- the reaction Ta(N(CH3)2)3(NH3)* → Ta(HN(CH3)2)(N(CH3)2)2(NH2)* on N-terminated ε-TaN(10-11): optB88-vdW//rev-vdW-DF2 (remark: this method puts whole depositions too far uphill) reaction energy at infinite separation of the adsorbed species -0.26 eV
- O2 adsorbed on the clean Cu2O(111) surface, molecular adsorption, coverage 0.81 nm⁻²: r2SCAN+rVV10 net QTAIM charge of the adsorbate -0.79 e, adsorption-induced vacuum level shift 0.34 eV, magnitude of the net Hirshfeld spin moment on the adsorbate 0.87 μ_B